Computed values

Calculations on Rb4RhAuC4 [P-3m1] with MACE-MPA-0 (machine-learned potential) yield a formation enthalpy of 0.01 eV atom⁻¹.